| Crystal | Space group | Functional | Formation enthalpy [eV per atom] |
|---|---|---|---|
| ordered Zr0.5Ti0.5C | R-3m, rhombohedral | r²SCAN | -0.93 |
| GaNiZr | P-62m, hexagonal | r²SCAN | -0.69 |
| La3BiO7 | Cmcm | r²SCAN | -2.93 |
| ReTeS | F-43m | r²SCAN+rVV10 | -0.45 |